{"compound": "Li4TaBiNb2O12", "space_group": "R3, No. 146", "method": "DFT (PBEsol)", "mean electron mass [m_e]": 2.37}
{"compound": "CdHfAs2O8", "space_group": "I-4m2, No. 119", "system": "silicon substitutional on arsenic (site 1 of 2), 1 of 6 replaced", "method": "DFT (PBEsol)", "net spin moment of the cell [μB]": 1, "largest spin moment on one atom [μB]": 0.133}
{"compound": "Sn2Ge4Se3Te3", "space_group": "Cm", "method": "DFT (PBE)", "remark": "doubtful: the gap is so narrow that the bands may be inverted", "mean electron mass [m_e]": 0.19}
{"compound": "3R-MoS2", "space_group": "R3m, No. 160", "system": "nanosheet, 2-layer", "method": "r2SCAN meta-GGA", "theoretical band gap [eV]": 1.29}
{"compound": "Li2HgI4 (lithium mercury iodide)", "space_group": "P-42m, No. 111", "system": "neutral lithium-site vacancy, 28-atom supercell, elemental reference states", "method": "DFT (PBE)", "defect formation energy [eV]": 3.29}
{"compound": "Ta3W3C5 (tantalum tungsten carbide)", "space_group": "Cm, No. 8", "method": "vdW-DF-cx", "density of states within about 0.4 eV of the Fermi level [states/eV per atom]": 0.387}
{"compound": "BaAg5 intermetallic", "space_group": "P6/mmm, No. 191", "system": "neutral silver-site vacancy (6-fold site), 36-atom supercell, Ag-rich conditions", "method": "SevenNet-l3i5 (machine-learned potential)", "defect formation energy [eV]": 0.42}
{"compound": "VCo2Sn", "space_group": "Fm-3m", "method": "SCAN", "theoretical band gap [eV]": 0.00}
{"compound": "ZnTe (zinc telluride)", "system": "(110) surface, t_film = 6.4 Å", "experiment": "bulk ZnTe (F-43m): band gap 2.2 eV (approximate)", "method": "HSE06@PBE", "theoretical band gap [eV]": 2.21}
{"compound": "HfNiSi2 (hafnium nickel silicide)", "space_group": "Pmn21, No. 31", "system": "(100) surface, t_film = 5.7 Å", "method": "r2SCAN meta-GGA", "remark": "doubtful: it includes the strain energy of another functional's geometry", "surface energy [J/m2]": 1.50}
{"compound": "ZrTaC2 (zirconium tantalum carbide)", "space_group": "R-3m, No. 166", "system": "(10-10) surface, t_film = 5.6 Å", "method": "DFT (PBEsol)", "surface energy [J/m2]": 3.84}
{"compound": "CaH4CdO4", "space_group": "P2/m, No. 10", "system": "nanosheet, 3-layer", "method": "DFT-LDA", "electron affinity [eV]": 2.23}